Calculated properties

Task: estimate the TASK result for an O vacancy with added H near the interface of amorphous HfO2 on amorphous InGaZn4O7 (1.8 Å into the amorphous HfO2 from interface 1) (remark: one site in one model; one charge is only metastable; the passivant doesn't stay bonded at the defect; includes a wider rearrangement of the stack; the same calculation in HSE06 missed its lab check).
Answer: thermodynamic transition level ε(+3/+2) relative to the valence band maximum of amorphous InGaZn4O7 4.60 eV and thermodynamic transition level ε(+3/+1) relative to the valence band maximum of amorphous InGaZn4O7 2.55 eV

Task: estimate the DFT-HSE06 result for oxygen vacancy near the a-Al2O3/a-InGaZn4O7 interface (5.2 Å deep in a-Al2O3, measured from interface 1) (remark: one site in one model; one charge is only metastable; a nearby site is lower; a lower state of another sort isn't counted; includes a wider rearrangement of the stack; a lower structure may be missing; this method missed its lab check).
Answer: thermodynamic transition level ε(+2/0) relative to the valence band maximum of amorphous InGaZn4O7 3.90 eV